Computed values

According to hybrid DFT (HSE06), Pd2FeCo (space group Imm2) (remark: doubtful: it includes the strain energy of another functional's geometry) has a formation energy per atom of -0.25 eV per atom.
At the DFT (LDA) level, RuV<sub>2</sub> (space group I4/mmm, No. 139) shows a formation energy per atom of -0.31 eV per atom.
According to DFT (PBEsol), In<sub>3</sub>MgBa (space group I-4m2, No. 119) (-1.5% uniaxial strain along [100]) has a D(E) averaged from about 0.2 eV below to about 0.2 eV above E<sub>F</sub> of 0.312 states/eV per atom, a strain energy of 1.449 meV per atom and a σ<sub>uniaxial</sub> (tensile > 0) of -0.934 GPa.
According to DFT (r2SCAN), W<sub>5</sub>CoTa<sub>4</sub> (space group P4/mmm, No. 123) has a D(E) averaged from about 0.2 eV below to about 0.2 eV above E<sub>F</sub> of 0.510 states/eV per atom, a spin polarisation near the Fermi level of 8.52 % and a highest spin moment of any atom of 1.810 μ_B.
According to r²SCAN0, AlSBr (space group C2/m) (remark: doubtful: it includes the strain energy of another functional's geometry) has a structural energy difference relative to the P21/m form of -6.83 meV per atom.
In the lab, unstrained AlAsO4 (trigonal, P3121) shows a refractive index of 1.596 (at 589.6 nm). According to HSE06+BSE, AlAsO<sub>4</sub> (space group C222<sub>1</sub>, No. 20) (-2% biaxial strain in the (001) plane) has an E<sub>B</sub> of the lowest-lying direct exciton of 1.712 eV and a refractive index n at 589 nm with electron-hole interaction of 1.635.
At the DFT (PBEsol) level, ZnFeMn<sub>2</sub>C (space group P4/mmm, No. 123) shows a Θ<sub>D</sub> (elastic) of 476.9 K.
At the hybrid DFT (HSE06) level, Mg<sub>5</sub>CdS<sub>5</sub>Se (space group P3m1, No. 156) shows an effective mass of electrons of 0.28 mₑ.
According to DFT (LDA), PtAl5 (space group P-3m1) (on the lattice of NiAl5) has a theoretical E<sub>gap</sub> of 0.00 eV.
According to hybrid DFT (HSE06), CuLa<sub>2</sub>N<sub>3</sub> (space group Immm, No. 71) has a net spin moment of 0.05 Bohr magnetons per atom.
According to hybrid DFT (HSE06), Mg2SnGeO6 (space group C2/m) has a theoretical E<sub>gap</sub> of 4.26 eV.
Measurements on GaMnPt2 (Fm-3m) find a = 6.16 Å (L21, 298 K). According to DFT (r2SCAN), GaMnPt<sub>2</sub> (space group Fm-3m, No. 225) has a mass per unit volume of 14.42 g/cm^3, an average nearest-neighbor distance ⟨d<sub>NN</sub>⟩ of 2.680 Å, a cell parameter a of 6.189 Å and an average nearest-neighbor distance at the 8-coordinate Pt site of 2.680 Å.
At the HISS level, NbHf<sub>3</sub>O<sub>8</sub> (space group Cmmm, No. 65) shows a theoretical E<sub>gap</sub> of 0.00 eV.
At the DFT (PBEsol) level, Sn<sub>6</sub>CuCo (space group R-3, No. 148) (remark: without LO-TO splitting) shows a highest phonon wavenumber at q = 0 (without LO–TO splitting) of 247 cm⁻¹.
According to rVV10, Mn<sub>2</sub>GeI<sub>6</sub> (space group C2/m, No. 12) has a theoretical E<sub>gap</sub> of 1.12 eV.
According to PET-OMat-S (machine-learned potential), La8As2Sb2SeS3 (space group C2/m) has a B<sub>0</sub> of 65 GPa.